Calculated properties

Compound  Symmetry  Case  Functional  Remark  Quadrupole coupling eQVzz/h of ¹⁷O [MHz]
HfSiO4  I41/amd  La on Hf's site next to La on Hf's site, charge -1, spin 1/2, about C2h symmetry, nucleus: O with 1 Si at 1.60 Å, 1 Hf at 2.09 Å and 1 La at 2.50 Å, 2.47 Å from the atom with the most spin, mean of 2 alike  DD-PBE0 on HSE06 geometries  the sign means little, as η is near 1  3.09